According to HSE06 on r2SCAN+rVV10 geometries, a self-supporting (101)-cut sheet of orthorhombic HfO2 (polar space group Pmn2_1, No. 31) made up of 6 layers of cations (indexed on a 3.4 × 5.1 × 3.8 Å cell, with 1 H2O taken up on each face per 26 Å² cell, faces named by its polarization as cut) (remark: not checked against measurements) has an energy of the parent bulk crystal relative to the bulk monoclinic (P21/c) phase of 135.6 meV per cation.
At the rev-vdW-DF2 level, the band of the antisymmetric deformation of SiH3 bonded to Ge (2 modes per cell) at the reacting site after the step SiH3CH3(g) → SiH3* + CH3* (at the two atoms of one dimer (bare Si and bare Ge)) on otherwise H-terminated Si(001)-2×1 (2.4 nm² cell) (remark: not checked against measurements; the product may have lower forms) shows an infrared band strength per cell for out-of-plane polarisation of 2.4 km/mol.
According to DD-PBE0, F on O's site in amorphous In-Ga-Zn oxide (In:Ga:Zn = 1:1:4) (mean over sites) (remark: a learned potential made the glass; not checked against measurements; the sites that gave a value needn't be typical) has a Fermi level, counted upwards from the conduction band minimum, at which the ion takes two electrons and parts into a neutral O vacancy and a distant ion (charge +1) of 0.17 eV.
At the rev-vdW-DF2 level, the band of the bend of OH bonded to Si (mixed with the motion of the slab's own bonds; one mode per cell) at the reacting site after the step O-SiMe3* + SiH2Cl2 → O-SiH2Cl* + SiMe3Cl (earlier: SiMe3(NMe2) binds at O-H and loses NMe2 as HNMe2) on α-cristobalite SiO2(101) slab bearing 4.9 single silanols (≡Si-OH) per square nanometer of surface (1.6 nm² cell) (remark: such values missed their lab check in r2SCAN+rVV10; the product may have lower forms; less sure, as it couples to atoms that were held) shows a harmonic vibrational wavenumber ν̃ of 839 cm⁻¹.
At the r2SCAN+rVV10 level, initially bare ZrN(100), after adsorbing 9.5 Cl per nm² (0.84 nm² cell) shows a Bader charge state (average net charge) of newly added Cl attached to 1 Zr of -0.58 e and a mean Cl-Zr bond length for added Cl bonded to 1 Zr of 2.342 Å.
According to r2SCAN, an O atom (bonded to 1 In and 3 Zn; 3.37 Å from the defect) at an O vacancy (charge +2; the missing O was bonded to 1 In, 1 Ga and 2 Zn; nearest metals Zn at 2.1 Å, Zn at 2.3 Å, In at 2.4 Å, Ga at 2.4 Å and Zn at 3.3 Å) in non-crystalline In–Ga–Zn oxide with [In]:[Ga]:[Zn] = 2:1:3 (remark: such values missed their lab check; a learned potential made the glass) has a C_Q (e²qQ/h) of ¹⁷O of 2.59 MHz and an EFG tensor asymmetry of 0.80.
According to LDA + Kubo-Greenwood on PBEsol geometries, Ti30W45N25 in the amorphous state (melt-quenched, atoms at rest) (remark: the same calculation in r2SCAN missed its lab check on glasses; its elements have begun to separate, so it may depend on the cell's size; a learned potential made the glass) has an electrical resistivity in the T → 0 limit of 169 μΩ cm.
According to r2SCAN on HSE06 geometries, Rh_Zr in monoclinic zirconia [P21/c] (charge 0, spin 1/2, about C1 symmetry) has a total net spin on oxygen atoms of 0.34 electrons, a total net spin on rhodium atoms of 0.65 electrons and a total net spin on zirconium atoms of 0.01 electrons.
According to r2SCAN on HSE06 geometries, N_O-F_O in θ-alumina [C2/m] (charge -1, spin 1/2, on the O site with 3 Al at a mean 1.83 Å and the O site with 4 Al at a mean 1.93 Å, about C1 symmetry, nucleus: Al with 3 O at 1.77 to 1.80 Å and 1 F at 1.82 Å, with the most spin) (remark: this charge is never the stable one; the isotropic part lacks core polarization) has a ²⁷Al isotropic hyperfine coupling constant of 469 MHz and an axial part b of the aluminum-27 hyperfine interaction (A∥ = A_iso + 2b) of 23.2 MHz.
According to rev-vdW-DF2, the next CO adsorbed on the (211) face of iridium with an existing adlayer of 7.3 CO/nm² (1.09 nm² cell) (remark: this method missed its lab check on clean surfaces; the layer rearranges into a higher form than its reference, and a lower one may exist; the layer has a lower arrangement that the search missed) has an Ead (negative = bound) of -2.06 eV and a shift in adsorption energy vs. the clean surface (positive if weaker) of 0.40 eV.
At the LAK with a full core hole on r2SCAN geometries level, an O atom (neighbours Zn at 1.95 Å (which has 5 O), Ga at 1.98 Å (5 O), Ga at 1.99 Å (5 O), Ga at 2.02 Å (5 O)) in non-crystalline In–Ga–Zn oxide with [In]:[Ga]:[Zn] = 1:4:1 (defect-free, quenched sample 6, 1 eV broadening, energy scale calibrated to ZnO's measured peak) (remark: not checked against measurements; a learned potential made the glass) shows an absolute height of the 1st of 2 peaks in the oxygen K-edge absorption spectrum of 1.31 Mb and an O K-edge absorption cross section at the 2nd of 2 peaks of 0.87 Mb.
According to BEEF-vdW on rev-vdW-DF2 geometries, an ordered monolayer of the amine C10H6F17N (R-NH2 → RNH2*, R = 1H,1H,2H,2H-perfluorodecyl) on (0001) face of bare rhenium (3.81 molecules per nm², 1 per cell) (remark: not checked against measurements) has a reaction energy per molecule relative to the uncoated surface and gas-phase molecules (negative = favorable) of -1.52 eV and a φ (uncoated substrate) of 5.24 eV.
At the r2SCAN level, v_C-F_C in 4H-silicon carbide (on the quasi-cubic site of C and the quasi-cubic site of C, net spin 1 μB at charge +2 and 0 μB at charge +1, in a metastable form at charge +1) (remark: such energies were too low in their lab check) shows a vertical emission energy for radiative capture of an electron by the defect in charge state +2 of 1.15 eV, a Franck-Condon photoionization energy for electron release from charge +1 of 2.08 eV, an Eem^vert (h⁺ capture, initial q = +1) of 0.52 eV and a vertical absorption energy for exciting a valence band electron to the defect at charge +2 of 1.46 eV.
At the HSE06 level, N on O's site in amorphous In-Ga oxide (In:Ga = 1:5) (mean over sites) (remark: a learned potential made the glass; not checked against measurements, and a related check on crystals missed; the sites that gave a value needn't be typical) shows a reaction energy ΔE for V_O (charge +2) + ½N2 → filled site (charge -1) with EF at the conduction band minimum (negative if favourable) of -1.36 eV.
At the r2SCAN level, vacancy-compensated Al-doped HfO2 (monoclinic, P21/c) with 12.5% Al on cation sites and 3.12% vacancies on O sites (clamped to the polar phase's (111) plane at 0% biaxial strain, in its own lowest orientation, one quasi-random Hf28Al4O62 cell) (remark: not checked against measurements; a more distorted form of the stress-free polar phase is lower) shows an energy above the polar Pca2_1 film of -29.9 meV per formula unit.
According to r2SCAN with semicore states, an O atom (bonded to 3 In and 1 Ga at 1.82 to 2.40 Å) in amorphous indium gallium oxide with an atomic In:Ga ratio of 2:1 (defect-free, quenched sample 3) (remark: such values missed their lab check; a learned potential made the glass) has a C_Q (e²qQ/h) of ¹⁷O of -1.45 MHz.
According to r2SCAN+rVV10//rev-vdW-DF2, the reaction CH3CH2I* → CH2CH2I* + H* on Ru(0001) precovered with 9.8 O per nm² (1.02 nm² cell) (remark: the same calculation in rev-vdW-DF2 missed its lab check on clean surfaces' barriers; the barrier may be too high, as the path starts above the reactants' lowest state; any barrier to entering the layer is left out) has an apparent activation energy relative to the gas-phase reactant of -0.28 eV.
At the r2SCAN+rVV10 with HSE06 band edges level, Pt_i in wurtzite cadmium selenide [P63mc] (remark: a lower state may be missing; such peaks were too low in GaN) shows an Eem (radiative e⁻ capture, initial charge +1) of 0.52 eV.
According to r2SCAN+rVV10, PH3 on clean, adsorbate-free zinc-blende ZnS(110) (coverage 0.82 per nm², intact) has a d_min(P_ads-Zn_surf) of 2.44 Å and a maximum change in P–H bond length upon adsorption of -0.012 Å.
At the ωB97X-D3(BJ) level, the product complex of the gas-phase ligand exchange MoCp2Cl2 + Si2H6 → MoHCp2Cl + SiH3SiH2Cl (singlet) shows an entropy change from the isolated reactants at 298 K and 1 bar of -168.9 J/(mol K) and an overall charge on the first reactant's atoms by Hirshfeld (stockholder) partitioning of 0.04 e.
At the PBEsol level, ZrO2 (polar orthorhombic, No. 29) doped with La and V on 3.12% and 3.12% of the cation sites respectively (stress-free, one quasi-random Zr30LaVO64 cell) (remark: not checked against measurements) shows a direction-averaged optical permittivity of 5.61.
According to HSE06, Tc on the Ga site in InGaZnO₄ [P2/m] (Ga and Zn ordered in rows, charge 0, spin 2, about Cs symmetry, nucleus: In with 6 O at 2.15 to 2.29 Å, 3.77 Å from the atom with the most spin) has a ¹¹⁵In nuclear quadrupole coupling constant of 224 MHz, an asymmetry parameter of the electric-field-gradient (EFG) tensor of 0.52, a site spin magnetisation (Voronoi-cell integration) of 0.003 electrons, a spin-up minus spin-down s occupation in the atom's PAW sphere of 0.001 electrons, a PAW-sphere p spin population of the atom of 0.001 electrons and a d contribution to the site's PAW-sphere spin magnetisation of 0.001 electrons.
According to CCSD(T)//ωB97X-D3(BJ), the gas-phase dissociative electron attachment e⁻ + CuCp(CO) → Cu(CO)⁻ (as loosely held pieces) + Cp (remark: not checked against measurements; a ground state's spin is unsure) has a thermochemical reaction threshold ΔE(0 K) of 3.43 eV.
At the r2SCAN+rVV10 level, a shorted capacitor of monoclinic (P21/c) Hf0.5Zr0.5O2 (001) between Ni(001) electrodes (8 cation planes thick, ordered alloy, clamped to the polar phase's lattice, twofold axis a along the polar phase's long axis, fcc Ni strained to fit the film, abrupt single-domain model, planes counted from an interface, mean of both sides) (remark: not checked against measurements) shows a plane-resolved DOS at E = EF in cation plane no. 1 of 0.057 per eV per cation, a plane-resolved DOS at E = EF in cation plane no. 2 of 0.0020 per eV per cation, a plane-resolved DOS at E = EF in cation plane no. 3 of 0.00016 per eV per cation and a plane-resolved DOS at E = EF in cation plane no. 4 of 7.6e-06 per eV per cation.